[DFT (r2SCAN)] AuAg₃ (space group R-3m, rhombohedral) (remark: doubtful: it includes the strain energy of another functional's geometry): formation energy = -0.02 eV/atom
[MACE-MPA-0 (machine-learned potential)] CoPtSi₄ (space group R-3m, rhombohedral): formation energy = -0.44 eV/atom
[MACE-MPA-0 (machine-learned potential)] LiAgClBr (space group P4/mmm, tetragonal): formation energy = -1.10 eV/atom
[rev-vdW-DF2] Pb4SSe3 (space group Pmm2): formation energy = -0.59 eV/atom
[DFT (r2SCAN)] HfTiVN₃ (space group P3m1, trigonal) (remark: doubtful: it includes the strain energy of another functional's geometry): formation energy = -1.61 eV/atom
[DFT-PBEsol] scandium tantalate (space group C2/m, monoclinic): formation energy = -3.27 eV/atom
[DFT-PBEsol] chalcopyrite copper gallium telluride: formation energy = -0.24 eV/atom; vs experimental value: formation enthalpy -168.2 kJ/mol
[SevenNet-0 (machine-learned potential)] CaSrNb2O6 (space group P4/mmm): formation energy = -2.73 eV/atom